Simulation summary

ordered ScAs0.5Sb0.5 (P63/mmc), bismuth at the antimony position, 1-in-8 replacement by DFT (r2SCAN) → substitutional energy 0.58 eV